Simulation summary

alpha-germanium, In_{Ge}-F_{i} associate, at the measured lattice, charge 0, C1 but nearly Cs symmetry, local vibrational mode: the highest of 2, mainly a stretch of Ge-F
functional: r2SCAN
remark: the cell may be too small
share of the mode's kinetic energy (on the defect's F): 0.89
share of the mode's kinetic energy (on a Ge 1.85 Å from the defect's F): 0.10
angle of the motion from a ⟨111⟩ direction (for the defect's F): 10 degrees